DFT results

Q: What does r²SCAN give for GaSeCl [Pmn21]?
A: The r2SCAN starting-point direct band gap is 3.30 eV.